We ran r²SCAN+U on WRh2O6 (P42/mnm, #136) and found that its volume per atom is 10.8 A^3/atom.
We ran DFT-r2SCAN on AlPt4Ge3 (Pm, #6) and found that its E_f is -0.63 eV atom⁻¹.